First-principles data

tetragonal NpRu₂Si₂ [No. 139], (100) face, 8.2-Å-thick slab by SevenNet-0 (machine-learned potential) => surface energy 1.5 J/m²